First-principles data

r2SCAN meta-GGA predicts that an H atom (of a hydroxyl; nearest O at 0.967 and 2.42 Å; its O has Ga at 1.88 Å (which has 4 O), In at 2.14 Å (4 O)) at two interstitial H from a split H2 (charge 0; as one H on metal and a hydroxyl; the metals nearest to either H are Zn at 1.9 Å, In at 1.9 Å, Ga at 2.4 Å, In at 2.5 Å and Zn at 3.2 Å) in amorphous InGaZnO4 of low density (4.75 g/cm³) (remark: such values missed their lab check, which had only other elements; a learned potential made the glass) has a quadrupolar coupling C_Q(²H) of 0.296 MHz and a quadrupolar asymmetry parameter ηQ of 0.10.
r2SCAN-D4/SMD//B3LYP-D4 with no outer waters and a literature proton hydration energy predicts that [TiCl(OH)4]⁻ + e⁻ ⇌ [TiCl(OH)4]²⁻ (aq) (remark: the same calculation in ωB97M-V/SMD missed its lab check; the method's mean absolute error on like measurements is 0.26 V) has a standard reduction potential vs. SHE of -1.85 V.
r2SCAN+rVV10 predicts that a free-standing (001) slab of tetragonal (P42/nmc) Hf0.5Zr0.5O2 with 6 cation layers (cations ordered in alternating Hf and Zr planes, 1 HF added to each face of the 26 Å² surface cell, Miller indices for a 3.6 × 3.6 × 5.2 Å cell) (remark: not checked against measurements; the film left that phase as it relaxed, and what it became depends on the search; sensitive to the arrangement of H) has an effective coordination number in cation layer 1, counted from the surface with the higher vacuum level of 6.1, an effective coordination number in cation layer 2, counted from the surface with the higher vacuum level of 6.6, an effective coordination number in cation layer 3, counted from the surface with the higher vacuum level of 6.6, an effective coordination number in cation layer 4, counted from the surface with the higher vacuum level of 6.6, an effective coordination number in cation layer 5, counted from the surface with the higher vacuum level of 6.6 and an effective coordination number in cation layer 6, counted from the surface with the higher vacuum level of 6.0.
r2SCAN on r2SCAN+rVV10 geometries predicts that the reaction Si-N + HBr → Si-Br + H-N of one molecule with one Si-N bond in non-crystalline Hf2Si2O5N2 (lowest value found among bonds of this type) (remark: the same calculation in r2SCAN+rVV10 missed its lab check on reaction energies; a learned potential made the glass; the search is unsure in glasses with a metal) has a reaction energy relative to the gas-phase molecule and the pristine glass (negative = exothermic) of -0.13 eV.
harmonic transition-state theory on rev-vdW-DF2 predicts that the reaction Cu(hfac)(cod)* → Cu(cyclo[CH2CH2CHCHCH2CHCHCH])(hfac)* + H* on Al-terminated θ-CuAl2(001) precovered with 15.9 Al per nm² (1.83 nm² cell, cod: 1,5-cyclooctadiene, hfac: hexafluoroacetylacetonate) (remark: this method missed its lab check on clean surfaces' barriers; may be too fast, as any rise to the separated fragments isn't counted) has a log₁₀ of the surface reaction probability per collision from the gas phase at 300 °C of 0.0.
r2SCAN meta-GGA gives a Ga atom (bonded to 4 O; 2.59 Å from the defect) at interstitial H (charge -1; as a hydroxyl; nearest metals In at 2.5 Å, In at 2.5 Å, Ga at 2.5 Å, Ga at 2.6 Å and In at 2.6 Å) in amorphous ternary oxide containing indium and gallium in a mole ratio of 1 to 2 (remark: such values missed their lab check; a learned potential made the glass; metals trap two of the electrons, and in HSE06 such forms are almost never as stable as charge +1; the sign means little, as η is near 1) a ⁷¹Ga C_Q of -26.3 MHz and a quadrupolar asymmetry parameter ηQ of 0.99.
HSE06-D3(BJ)//r2SCAN+rVV10 with a CCSD(T) cluster correction predicts that the etch step (*O)3SiCl + HF(g) + H2O(g) → (*O)2SiClF + *OH + H2O(g) (HF breaking the Si-O back bond, with H2O as the proton's relay) on Cl/α-cristobalite SiO2(101) at a coverage of 4.9 nm⁻² (A_cell = 1.63 nm²) (remark: not checked against measurements; a better way to the gas may need less; the product is barely a minimum) has a desorption energy of the gas-phase product of 0.31 eV.
RPBE//rev-vdW-DF2 gives N2O* → NO* + N* on Mo(110) precovered with 10.7 CO/nm² (slab cell with a surface area of 1.12 nm²) (remark: the barrier may be too high, as the path starts above the reactants' lowest state; any barrier to entering the layer is left out) a saddle-point energy with respect to the gaseous reactant of 0.65 eV.
HISS predicts that a platinum dopant on a titanium site in rutile titania [P42/mnm, #136] (spin state with total moment 0 μB for defect charge 0 and 1 μB for defect charge -1) (remark: depends on the cell's size; the host also self-traps holes; such values missed their lab check) has a photon energy of vertical emission on hole capture at charge -1, if radiative of 2.32 eV.
G0W0@ωB97X-D3(BJ)//ωB97X-D3(BJ) gives gaseous GeMe3Et (name: ethyltrimethylgermane) a binding energy of occupied level 1, counted from the highest, with levels of like energy grouped of 9.9 eV, a binding energy of occupied level 2, counted from the highest, with levels of like energy grouped of 10.4 eV, a binding energy of occupied level 3, counted from the highest, with levels of like energy grouped of 12.5 eV, a binding energy of occupied level 4, counted from the highest, with levels of like energy grouped of 12.9 eV, a binding energy of occupied level 5, counted from the highest, with levels of like energy grouped of 13.7 eV and a binding energy of occupied level 6, counted from the highest, with levels of like energy grouped of 14.1 eV.
r2SCAN meta-GGA gives a freestanding 1.1-nm-thick (100)-oriented thin film of cobalt monosilicide (CoSi) [P213, #198] (thickness: 20 atomic layers, both terminations: Co/Si, cut 0.87 Å above the next Co/Si layer, top-face adsorbate: N (ordered, 5.2 atoms/nm²), T: 300 K, current: in-plane <100> axis of lower conductance) (remark: not checked against measurements; magnetic here, unlike the bulk, perhaps spuriously; functionals differ widely on its moments; the adsorbed layer is unstable against desorbing as molecules) a ballistic conductance per width G/W at -0.2 eV relative to the Fermi level of 3.33 G₀/nm, a ballistic conductance per width G/W at -0.1 eV relative to the Fermi level of 2.41 G₀/nm, a ballistic conductance per width G/W at +0.1 eV relative to the Fermi level of 2.99 G₀/nm and a ballistic conductance per width G/W at +0.2 eV relative to the Fermi level of 2.80 G₀/nm.
RPBE//r2SCAN+rVV10 predicts that the reaction O-H* + Ta(NtBu)(NMe2)3 → O-Ta(NtBu)(NMe2)2* + HNMe2 (first ligand exchange) on hydroxylated α-Al2O3(0001) with 15.3 bridging OH per nm² (A_cell = 1.37 nm²) (remark: not checked against measurements; includes a rearrangement after desorption; other bonds change too) has a desorption energy of the gas-phase product of -1.68 eV.
HSE06 on r2SCAN geometries predicts that a vacant Ga site at the P-core 30° Shockley partial dislocation in gallium(III) phosphide (GaP) [F-43m, #216] (Burgers vector 1/6⟨112⟩, line along ⟨110⟩, glide plane (111), core structure: glide set, with its core atoms paired along the line, one defect per 15.4 Å of line) (remark: the same calculation in r2SCAN missed its lab check in Si; includes the potential of a charged line, which depends on the cell; a neighbour fills the vacancy at the core or in the bulk) has a defect–dislocation interaction energy at EF = Eg/2 above the VBM, attraction counted as positive, charge -1 at the core and -2 in bulk of 1.42 eV, an Eb to the dislocation (q = +1, Eb > 0 attractive) of 1.23 eV, an Eb to the dislocation (q = -2, Eb > 0 attractive) of 1.40 eV and an Eb to the dislocation (q = -3, Eb > 0 attractive) of 1.30 eV.
DD-RSH-CAM gives an indium dopant on an aluminum site in ordered Ga0.25Al0.75P [P-43m, #215] (ordered alloy) a d_min(In–P), q = 0 of 2.52 Å and an off-centre displacement of the In atom at charge 0 of 0.00 Å.
optB88-vdW//rev-vdW-DF2 gives Al(hfac)I2 adsorbed on Al/Cu-terminated η2-CuAl(001) (axes b < c < a) (hfac: hexafluoroacetylacetonate) (remark: the same calculation in rev-vdW-DF2 missed its lab check) an adsorption energy E_ads (negative = bound) of -3.23 eV and a formation energy w.r.t. solid Al and HI, H2O, CH4, HF and H2 gases of 2.35 eV.
LAK on r2SCAN geometries predicts that an O atom (bonded to 2 Ga and 1 Zn; 2.72 Å from the defect) at an O vacancy (charge 0; the missing O was bonded to 1 Ga and 3 Zn; nearest metals Zn at 1.6 Å, Ga at 1.7 Å, Zn at 2.3 Å, Zn at 2.5 Å and In at 3.2 Å) in amorphous In-Ga-Zn oxide (In:Ga:Zn = 3:2:1) (remark: such values missed their lab check; a learned potential made the glass) has a C_Q (e²qQ/h) of ¹⁷O of 4.66 MHz.